{"formula": "alpha-quartz GeO2", "sg": "P3121", "case": "C on Ge's site", "xc": "DD-RSH-CAM", "remark": "this charge state isn't settled", "nearest-neighbour C–O distance, charge state +4 [angstrom]": 1.14, "displacement of C from the lattice site in charge state +4 [angstrom]": 1.34, "nearest-neighbour C–O distance, charge state +3 [angstrom]": 1.25, "displacement of C from the lattice site in charge state +3 [angstrom]": 0.69, "nearest-neighbour C–O distance, charge state +2 [angstrom]": 1.24, "displacement of C from the lattice site in charge state +2 [angstrom]": 0.81}
{"formula": "anatase TiO2", "sg": "I41/amd", "case": "C on Ti's site", "xc": "HSE06", "remark": "this charge state isn't settled", "nearest-neighbour C–O distance, charge state +4 [angstrom]": 1.27, "displacement of C from the lattice site in charge state +4 [angstrom]": 1.21, "nearest-neighbour C–O distance, charge state +3 [angstrom]": 1.26, "displacement of C from the lattice site in charge state +3 [angstrom]": 1.17, "nearest-neighbour C–O distance, charge state 0 [angstrom]": 1.27, "displacement of C from the lattice site in charge state 0 [angstrom]": 1.17}
{"formula": "wurtzite zinc monoxide", "case": "C at the Zn position", "xc": "HSE06", "nearest-neighbour C–O distance, charge state +2 [angstrom]": 1.30, "displacement of C from the lattice site in charge state +2 [angstrom]": 0.61}
{"formula": "YAG (yttrium aluminium garnet)", "sg": "Ia-3d, cubic", "case": "C at the Y position", "xc": "HSE06", "nearest-neighbour C–O distance, charge state -2 [angstrom]": 1.29, "displacement of C from the lattice site in charge state -2 [angstrom]": 1.21, "nearest-neighbour C–O distance, charge state -3 [angstrom]": 1.41, "displacement of C from the lattice site in charge state -3 [angstrom]": 1.23}
{"formula": "B-Nb2O5", "sg": "C2/c", "case": "interstitial C", "xc": "HSE06", "nearest-neighbour C–O distance, charge state +4 [angstrom]": 1.27, "nearest-neighbour C–O distance, charge state +3 [angstrom]": 1.27, "nearest-neighbour C–O distance, charge state 0 [angstrom]": 1.20}
{"formula": "rhombohedral lithium metaniobate", "sg": "R3c, rhombohedral", "case": "C at the O position", "xc": "r2SCAN", "nearest-neighbour C–O distance, charge state +4 [angstrom]": 1.29, "displacement of C from the lattice site in charge state +4 [angstrom]": 1.70, "nearest-neighbour C–Nb distance, charge state -2 [angstrom]": 1.89, "displacement of C from the lattice site in charge state -2 [angstrom]": 0.08}
{"formula": "tungstia (WO3)", "sg": "P21/c, monoclinic", "case": "C at the W position", "xc": "HSE06", "nearest-neighbour C–O distance, charge state +2 [angstrom]": 1.25, "displacement of C from the lattice site in charge state +2 [angstrom]": 1.50, "nearest-neighbour C–O distance, charge state -2 [angstrom]": 1.26, "displacement of C from the lattice site in charge state -2 [angstrom]": 1.25}
{"formula": "HfZrO4", "sg": "P-1", "case": "C on O's site, an ordered alloy, on the 2i site with 1 Hf + 2 Zr + 1 O neighbours at a mean 2.20 Å", "xc": "DD-RSH-CAM", "nearest-neighbour C–O distance, charge state +1 [angstrom]": 1.40, "displacement of C from the lattice site in charge state +1 [angstrom]": 0.94, "nearest-neighbour C–O distance, charge state 0 [angstrom]": 1.53, "displacement of C from the lattice site in charge state 0 [angstrom]": 0.89, "nearest-neighbour C–Zr distance, charge state -1 [angstrom]": 2.10, "displacement of C from the lattice site in charge state -1 [angstrom]": 0.23}
{"formula": "m-hafnium(IV) oxide", "case": "C at the Hf position", "xc": "HSE06", "remark": "this charge state isn't settled", "nearest-neighbour C–O distance, charge state 0 [angstrom]": 1.27, "displacement of C from the lattice site in charge state 0 [angstrom]": 1.29, "nearest-neighbour C–O distance, charge state -2 [angstrom]": 1.29, "displacement of C from the lattice site in charge state -2 [angstrom]": 1.74, "nearest-neighbour C–O distance, charge state -4 [angstrom]": 1.45, "displacement of C from the lattice site in charge state -4 [angstrom]": 2.27}
{"formula": "α-beryllium monoxide", "case": "C at the O position", "xc": "r2SCAN", "remark": "this charge state isn't settled", "nearest-neighbour C–O distance, charge state +6 [angstrom]": 1.41, "displacement of C from the lattice site in charge state +6 [angstrom]": 1.61, "nearest-neighbour C–O distance, charge state +4 [angstrom]": 1.31, "displacement of C from the lattice site in charge state +4 [angstrom]": 1.53, "nearest-neighbour C–O distance, charge state +3 [angstrom]": 1.27, "displacement of C from the lattice site in charge state +3 [angstrom]": 0.75}
{"formula": "monoclinic ZrO2", "sg": "P21/c", "case": "interstitial C", "xc": "DD-RSH-CAM", "nearest-neighbour C–O distance, charge state +4 [angstrom]": 1.26, "nearest-neighbour C–O distance, charge state +2 [angstrom]": 1.29, "nearest-neighbour C–O distance, charge state 0 [angstrom]": 1.42}
{"formula": "rhombohedral yttrium oxide fluoride", "sg": "R-3m, rhombohedral", "case": "C at the F position", "xc": "DD-RSH-CAM", "nearest-neighbour C–O distance, charge state +5 [angstrom]": 1.26, "displacement of C from the lattice site in charge state +5 [angstrom]": 1.25, "nearest-neighbour C–O distance, charge state +3 [angstrom]": 1.28, "displacement of C from the lattice site in charge state +3 [angstrom]": 0.42, "nearest-neighbour C–O distance, charge state +1 [angstrom]": 1.33, "displacement of C from the lattice site in charge state +1 [angstrom]": 0.58}